Calculated properties

Compound & Symmetry & System & Theory & Remark & Scandium-45 quadrupole coupling constant (QCC) [MHz] \\
\hline
wurtzite AlN & P63mc & Sc on Al's site next to Ti on Al's site, charge 0, spin 1/2, about Cs symmetry, nucleus: Sc with 4 N at 2.03 to 2.09 Å, part of the defect, 3.12 Å from the atom with the most spin & DD-PBE0 on HSE06 geometries & not checked against measurements & -12.1 \\
rutile O$_{2}$Sn & - & Sc at the Sn position, charge +1, spin 1, about C2v symmetry, nucleus: Sc with 6 O at 2.01 to 2.27 Å, part of the defect, 2.27 Å from the atom with the most spin & PBEsol on HSE06 geometries & not checked against measurements; not a gapped ground state in this method & -26.2 \\
hexagonal GaN & - & complex of Sc at the Ga position and Cd at the Ga position, charge 0, spin 1/2, about Cs symmetry, nucleus: Sc with 4 N at 2.04 to 2.07 Å, part of the defect, 5.2 Å from the atom with the most spin & r2SCAN on HSE06 geometries & not checked against measurements & -8.81 \\
ordered Hf$_{0.5}$Zr$_{0.5}$O$_{2}$ & Pc & complex of Sc at the Hf position and La at the Hf position, polar orthorhombic phase, Hf and Zr in alternate (001) planes, charge -1, spin 1/2, about C1 symmetry, nucleus: Sc with 7 O at 2.06 to 2.31 Å, part of the defect, 2.1 Å from the atom with the most spin & PBEsol on HSE06 geometries & not checked against measurements; this charge is never the stable one & 22.0 \\